According to vdW-DF-C09, SnZrHfSe6 [P312, No. 149] (remark: without LO-TO splitting) has a top zone-centre optical mode of 235 1/cm.

At the BEEF-vdW level, VFeCoSi [F-43m] (remark: without LO-TO splitting) shows a top zone-centre optical mode of 334 1/cm.

At the r2SCAN level, Al2AgZr [P4/mmm, No. 123] (remark: without LO-TO splitting) shows a top zone-centre optical mode of 314 1/cm.

According to PBEsol, B3AlSb3As [Amm2, No. 38] (at 1.5 GPa) (remark: without LO-TO splitting) has a top zone-centre optical mode of 604 1/cm.

According to LDA, SnSe2 [I4/mmm, No. 139] (remark: without LO-TO splitting) has a top zone-centre optical mode of 160 1/cm.

According to MACE-MPA-0 (machine-learned potential), NiSi2P3 [Imm2, No. 44] (+1% uniaxial strain along [100]) (remark: without LO-TO splitting) has a top zone-centre optical mode of 387 1/cm.

At the r2SCAN level, NaBeP [P-6m2] (remark: without LO-TO splitting) shows a top zone-centre optical mode of 660 1/cm.

According to PET-MAD-S 1.6 (machine-learned potential), CsIn5Bi2 [P3m1] (remark: without LO-TO splitting) has a top zone-centre optical mode of 164 1/cm.

According to PET-OMAD-S (machine-learned potential), AlGa3InAs5 [R3m, No. 160] (remark: without LO-TO splitting) has a top zone-centre optical mode of 358 1/cm.

According to SevenNet-l3i5 (machine-learned potential), HfNb3CN3 [Amm2] (remark: without LO-TO splitting) has a top zone-centre optical mode of 649 1/cm.

At the HSE06 level, ScGe [Cmcm, No. 63] (+1.5% shear strain between [001] and [100]) (remark: without LO-TO splitting) shows a top zone-centre optical mode of 275 1/cm.

At the PET-OMat-S (machine-learned potential) level, Ni3Nb2Mg [P4/mmm, No. 123] (remark: without LO-TO splitting) shows a top zone-centre optical mode of 283 1/cm.

According to HSE06+D3(BJ), Bi2Sb2S3Se3 [R3m, No. 160] (remark: without LO-TO splitting) has a top zone-centre optical mode of 277 1/cm.

According to r2SCAN, fluorite-type Al2Pt [Fm-3m, No. 225] (+1.12% shear strain between [001] and [110]) (remark: without LO-TO splitting) has a top zone-centre optical mode of 297 1/cm.

According to r2SCAN+D3(BJ), Cu2InGaTe4 [I-4] (remark: without LO-TO splitting) has a top zone-centre optical mode of 270 1/cm.

At the PBEsol level, MnRhTe [F-43m] (remark: without LO-TO splitting) shows a top zone-centre optical mode of 207 1/cm.

According to PBEsol, BiCu2LiS4 [I-42m, No. 121] (-0.75% biaxial strain in the (001) plane) (remark: without LO-TO splitting) has a top zone-centre optical mode of 429 1/cm.

According to LDA, SnGeSi [P3m1] (remark: without LO-TO splitting) has a top zone-centre optical mode of 411 1/cm.

According to r2SCAN, Cd3Be2Se5 [R3m, No. 160] (on the lattice of Be2Zn3Se5) (remark: without LO-TO splitting) has a top zone-centre optical mode of 638 1/cm.

At the r2SCAN level, Al2LaGe2 [P-3m1, No. 164] (remark: without LO-TO splitting) shows a top zone-centre optical mode of 291 1/cm.

According to r2SCAN, Cu4SnGeS6 [Cm] (+2% biaxial strain in the (100) plane) (remark: without LO-TO splitting) has a top zone-centre optical mode of 359 1/cm.

According to r2SCAN+D3(BJ), CB4Cl6O [R3m, No. 160] (at 1.5 GPa) (remark: without LO-TO splitting) has a top zone-centre optical mode of 2207 1/cm.

At the r2SCAN level, Al2In5As7 [R3m, No. 160] (remark: without LO-TO splitting) shows a top zone-centre optical mode of 368 1/cm.

At the HSE06 level, B3AlP3As [Amm2, No. 38] (at 1.5 GPa) (remark: without LO-TO splitting) shows a top zone-centre optical mode of 733 1/cm.